compound	space group	system	theory	result
ordered AlSb₀.₁₂₅As₀.₈₇₅	F4̄3m	Gd-on-Al substitution, ordered alloy, 16e, As×4 at 2.48 Å on average	r²SCAN	Bader charge on Gd for defect charge state q = 0 1.69 e
alpha-silicon nitride	P31c	Gd-on-Si substitution, Wyckoff position 6c, coordinated by 4 N at an average distance of 1.74 Å	r²SCAN	Bader charge on Gd for defect charge state q = -3 1.95 e